First-principles data

| Compound | Space group | Functional | Remark | Mixing energy relative to BiTaO₄ and InTaO₄ in the P-1 structure [meV per atom] |
|---|---|---|---|---|
| InBiTa2O8 | P-1 | LDA | doubtful: it includes the strain energy of another functional's geometry | 0.444 |